{"compound": "CaCu4Al8", "space_group": "I4/mmm", "system": "r2SCAN structure", "method": "LAK", "G/A (ballistic) across (001) [×10¹⁵ S/m²]": 0.380, "G/A (ballistic) across (100) [×10¹⁵ S/m²]": 0.367, "G/A (ballistic) across (110) [×10¹⁵ S/m²]": 0.400, "G/A (ballistic) across (101) [×10¹⁵ S/m²]": 0.390, "G/A (ballistic) across (111) [×10¹⁵ S/m²]": 0.403}
{"compound": "aqueous [Al(C7H4O3)(H2O)4]⁺", "system": "octahedral, singlet, ligand bound by 1 carboxyl O and 1 phenolic O; ligand, in any protonation state: salicylate", "method": "ωB97M-V/SMD//B3LYP-D4 with no outer waters", "IAO-derived charge on the aluminum atom [e]": 1.50, "intrinsic atomic orbital charge on the salicylate ligand [e]": -1.35, "average IAO charge per water ligand [e]": 0.21, "partial charge on the most positive H atom from intrinsic atomic orbital analysis [e]": 0.453}
{"compound": "dissociative electron attachment to gas-phase Ir(SiH3) giving Ir⁻ + SiH3", "method": "ωB97M-V//ωB97X-D3(BJ)", "remark": "not checked against measurements", "thermochemical threshold Eth(0 K) [eV]": 1.64}
{"compound": "gas-phase dissociation WO(NMe2)2 → WO(NMe2) + NMe2", "method": "ωB97M-V//ωB97X-D3(BJ)", "remark": "not checked against measurements", "bond dissociation energy D_0 [eV]": 4.20}